According to BLYP, BaZrO₃ (BZO) [#140] (+4.5% [110]/[001] shear strain) has a calculated band gap E_g of 3.04 eV. Measurements on unstrained BaZrO3 (cubic perovskite, Pm-3m) find a band gap of 5.33 eV.

According to LDA, Tl₂TeCl₄Br₂ [#139] has a V/N of 27.2 Å3/atom.

At the PBEsol level, CrSb2 [Pnn2] (+1% uniaxial strain along [100]) shows a cell length a of 6.006 angstrom, a length of lattice vector b of 6.780 angstrom, a c lattice constant of 3.241 angstrom, a ρ_calc of 7.435 g/cc, a mean NN distance of 2.659 angstrom and a minimum distance from Cr to its nearest neighbors of 2.659 angstrom. As measured, unstrained CrSb2 (loellingite, Pnnm) has a density of 7.24 g/cm³.

According to OFR2, Au₂CdGeSe₂Te₂ [#42] has a DOS near E_F (about ±0.2 eV) of 0.105 states/eV per atom.

At the AM05+SOC level, CsReF₆ [#166] shows a calculated band gap E_g of 0.19 eV.

According to HSE06+D3, Mg₂CdI₆ [#12] (8 GPa) has a CBM effective mass of 0.41 m0.

According to r2SCAN, Cu₄Al₂InBS₈ [#5] (ε_biax = +1% in the (001) plane) has a CBM effective mass of 0.24 m0.

At the r2SCAN level, Nb₅Ag [#65] (-1.6% uniaxial strain parallel to [001]) shows a V/N of 17.7 Å3/atom.

According to OFR2, ZrRuMnAl [F-43m] has a DOS near E_F (about ±0.2 eV) of 1.104 states/eV per atom, an average v_F of 1.639 10⁵ m/s, a spin polarization around the Fermi energy of -91.95 % and a highest spin magnetic moment among all atomic sites of 2.141 μB.

At the r2SCAN level, CdSr₂RhO₅ [#71] shows a ρ_calc of 6.111 g/cc, a mean NN distance of 2.163 angstrom, a cell length a of 3.711 angstrom, a length of lattice vector b of 5.924 angstrom, a c lattice constant of 11.63 angstrom and an average distance from the Cd site to its 10 nearest neighbors of 2.810 angstrom.

According to HSE06, ZnAl3AsTe4 [P1] has a calculated band gap E_g of 2.40 eV.

According to r2SCAN, Ga3PAsSb [P3m1] (P3m1 order with 8% unlike pairs) has a formation energy from the elements of -0.34 eV/atom.

At the rVV10 level, C₆H₁₈N₈O₆S₂ [#2] (ε_biax = -3.6% in the (001) plane) shows an E(ε) − E(0) of 3.015 meV/atom and an average of the two in-plane principal stresses (tension taken as positive) of -1.579 GPa.

According to HSE06, γ-titanium aluminide (uniaxial [001] strain of +1%, laterally clamped) has a calculated band gap E_g of 0.00 eV. Experimentally, unstrained TiAl (phase not stated) has a band gap of 0 eV (metallic, no gap).

According to MS1, Ag4Co [Ibam] (+1.5% uniaxial strain along [100]) has a calculated band gap E_g of 0.00 eV.

According to r2SCAN+D3(BJ), C₄O₂S₄ [#14] has a formation energy from the elements of -0.23 eV/atom.

According to HSE06, Ga8N4P2SbAs [Cm] has a V/N of 16.7 Å3/atom.

At the OFR2 level, Cu₃AuSn₆ [#166] (remark: doubtful: it includes the strain energy of another functional's geometry) shows a formation energy from the elements of -0.01 eV/atom.

According to HSE06+BSE, SeOH₂ [#29] (6 GPa) has a BSE refractive index at 589 nm of 2.523.

According to PET-OMat-S (machine-learned potential), RuPd₃Pt₂Si₃ [#38] has a V/N of 14.6 Å3/atom.

At the LDA level, Co₂C (dicobalt carbide) [#58] shows a DOS near E_F (about ±0.2 eV) of 0.924 states/eV per atom.

At the HSE06 level, YNiSe3 [Pnma] shows a calculated band gap E_g of 0.00 eV.

According to LDA, rutile VO2 [P42/mnm] (+1.5% uniaxial strain along [110]) has a DOS near E_F (about ±0.2 eV) of 0.587 states/eV per atom, a spin polarization around the Fermi energy of 69.70 % and a highest spin magnetic moment among all atomic sites of 0.953 μB.

According to PBEsol, cubic SrTiO3 [Pm-3m] (+2.4% biaxial strain in the (111) plane) has a lowest zone-centre optic mode frequency (negative when imaginary) of -160.4 cm-1, a one-third of the trace of the high-frequency dielectric tensor of 6.394 and an orientationally averaged refractive index in the long-wavelength limit of 2.529. In the lab, unstrained SrTiO3 (Pm-3m) shows a refractive index of 2.417 (at 580 nm). In the lab, unstrained SrTiO3 (perovskite, Pm-3m) shows an electronic permittivity of 5.2.